When TiCu2 [Cmcm] (compare: mixture) is calculated with LDA against the same mixture relaxed again, the energy above the competing phase assemblage in the local-density approximation is -5 meV atom⁻¹.